With HSE06, we obtain for BaNiGa2 (R-3m) a theoretical band gap of 0.00 eV.